First-principles data

1. hexagonal Sc3Cu4Sn2 (P-62m): r2SCAN shear modulus μ 49.0 GPa, modulus of elasticity 126 GPa, Poisson's ratio 0.29, ρ_calc 6.49 g/cm3, bulk modulus (K) 97.6 GPa, universal anisotropic index 0.20
2. monoclinic Cs3Sc2PuTe6 (C2/m): r²SCAN+rVV10 shifted to the HSE06 gap long-wavelength refractive index 2.53, electronic contribution to the dielectric constant 6.38, index of refraction n for 589 nm light 2.79, Δn(λ → ∞) 0.189, birefringence value (Δn) at λ = 589 nm 0.329, direct absorption edge (α = 1 μm⁻¹) 2.01 eV